First-principles data

Formula; Symmetry; System; Method; Remark; E_form [eV]
Ca2BN; C2/m; neutral Ca interstitial, 24-atom cell, from the pure elements; r²SCAN+D4; doubtful: it includes the strain energy of another functional's geometry; 3.22
Sr6Sn2O; P21/c; neutral point defect Sr_Sn, 36-atom simulation cell, with respect to the elemental phases; r2SCAN; doubtful; 4.42